r²SCAN gives TiAl3 (I4/mmm) (at 600 K) a median MFP of heat-carrying phonons of 13 nm, a v$_{median}$ of heat-carrying phonons of 3.6 km/s and a median lifetime of heat-carrying phonons of 4.0 ps.